Computed values

Calculations on V_In near the HfO<sub>2</sub>/In-terminated InAs(001) interface (3.5 Å into the InAs from interface 2, the lower cation-terminated (001) face of InAs against HfO2, at a site bonded to 4 As) with TASK (remark: one site in one model; shallow levels aren't counted; a nearby site is lower; a lower state of another sort isn't counted; the defect moves or rebonds away from this site) yield a stable defect charge at E<sub>F</sub> − E<sub>V</sub> = 0, with E<sub>V</sub> that of InAs of 1 e and a stable charge q at the InAs conduction-band edge Fermi level position of -3 e.